First-principles data

| crystal | case | method | remark | result |
|---|---|---|---|---|
| CH₃O(ads) layer on TaN(101̄1) (ε phase, N-term.) | cell cross-section 1.12 nm^2 | rev-vdW-DF2 | - | φ (coverage 8.9 nm⁻²) 3.18 eV; mean atoms-in-molecules (Bader) net charge per adsorbate at 8.9 per square nanometre -0.61 e; φ (coverage 10.7 nm⁻²) 3.22 eV; mean atoms-in-molecules (Bader) net charge per adsorbate at 10.7 per square nanometre -0.60 e |
| N adlayer on the mixed Ni/Si-terminated NiSi(111) surface | cell cross-section 1.16 nm^2 | rev-vdW-DF2 | the surface itself rearranges; at best metastable in rev-vdW-DF2; lies above a mixture of thinner and denser layers in rev-vdW-DF2; may be far too high, as forms that rebuild the surface were set aside | φ (coverage 13.0 nm⁻²) 5.28 eV; mean atoms-in-molecules (Bader) net charge per adsorbate at 13.0 per square nanometre -2.04 e |
| an adlayer of RuCp on Ru(0001) | 1.02 nm² cell | rev-vdW-DF2 | - | φ (coverage 1.0 nm⁻²) 4.47 eV; mean atoms-in-molecules (Bader) net charge per adsorbate at 1.0 per square nanometre 0.11 e; φ (coverage 2.0 nm⁻²) 3.84 eV; mean atoms-in-molecules (Bader) net charge per adsorbate at 2.0 per square nanometre 0.08 e; φ (coverage 2.9 nm⁻²) 3.80 eV; mean atoms-in-molecules (Bader) net charge per adsorbate at 2.9 per square nanometre 0.01 e |
| an adlayer of Me-amd on Co/Si-terminated CoSi(100) | 1.56 nm² cell, Me-amd: N,N'-dimethylacetamidinate | rev-vdW-DF2 | at best metastable in rev-vdW-DF2; a forced packing, past saturation | φ (coverage 4.5 nm⁻²) 2.64 eV; mean atoms-in-molecules (Bader) net charge per adsorbate at 4.5 per square nanometre -0.73 e |